## Ga2AlN3 (No. 8)
PBE results
formation enthalpy: -0.75 eV/atom

## BiSbI6 (No. 146)
r2SCAN+D3(BJ) results
remark: doubtful: it includes the strain energy of another functional's geometry
formation enthalpy: -0.72 eV/atom

## ordered Si0.875Ge0.125 (No. 146)
r2SCAN results
formation enthalpy: 0.20 eV/atom

## HfZr2N3 (No. 139)
r2SCAN results
remark: doubtful: it includes the strain energy of another functional's geometry
formation enthalpy: -1.99 eV/atom

## ScAlBr4Cl2 (No. 2)
PET-OMat-S (machine-learned potential) results
formation enthalpy: -1.59 eV/atom

## LaCuSb2 (No. 129)
r2SCAN+rVV10 results
remark: doubtful: it includes the strain energy of another functional's geometry
formation enthalpy: -0.84 eV/atom

## CoNiGeSi (Pmn21)
LDA results
remark: doubtful: it includes the strain energy of another functional's geometry
formation enthalpy: -0.39 eV/atom

## Zr2Ag (No. 139)
PBE results
remark: doubtful: it includes the strain energy of another functional's geometry
formation enthalpy: -0.09 eV/atom

## AuAsO3 (No. 15)
SevenNet-0 (machine-learned potential) results
formation enthalpy: -0.73 eV/atom

## CuPt-type GaAs0.5Sb0.5
PBE results
formation enthalpy: -0.24 eV/atom

## ordered Hf0.25Ti0.25Zr0.5O2 (No. 1)
SevenNet-l3i5 (machine-learned potential) results
formation enthalpy: -3.30 eV/atom

## Ba5SrGaBiO2 (No. 25)
r2SCAN results
formation enthalpy: -1.53 eV/atom

## ordered RuCl1.5Br1.5 (No. 38)
r2SCAN+rVV10 results
remark: doubtful: it includes the strain energy of another functional's geometry
formation enthalpy: -0.70 eV/atom

## BaCa2NBi (No. 123)
PET-OMAD-S (machine-learned potential) results
formation enthalpy: -0.94 eV/atom

## 1T-HfS2
optB88-vdW results
remark: doubtful: it includes the strain energy of another functional's geometry
formation enthalpy: -1.81 eV/atom

## Al3Ga5Te4Se2S2, sheet
SevenNet-l3i5 (machine-learned potential) results
formation enthalpy: -0.54 eV/atom